DFT results

Cd₂F₉Rb₃Zn in P3̄m1, No. 164
functional: r2SCAN
n(F 2p) per atom summed over filled states: 5.8
band center ε_2p − E_VBM of occupied F states: -2.22 eV

YNiRuP2 in I-4m2
functional: r2SCAN
n(P 3p) per atom summed over filled states: 3.5
mean energy of the filled phosphorus 3p states measured from the Fermi level: -5.43 eV

IrLaSb in P6̄2m, No. 189
functional: r2SCAN
n(Sb 5s) per atom summed over filled states: 1.5
mean energy of the filled antimony 5s states measured from the Fermi level: -10.32 eV
n(Sb 5p) per atom summed over filled states: 3.3
mean energy of the filled antimony 5p states measured from the Fermi level: -3.94 eV

Al₅Cu₆La in Fddd, No. 70
functional: r2SCAN
n(Al 3p) per atom summed over filled states: 2.5
mean energy of the filled aluminum 3p states measured from the Fermi level: -3.67 eV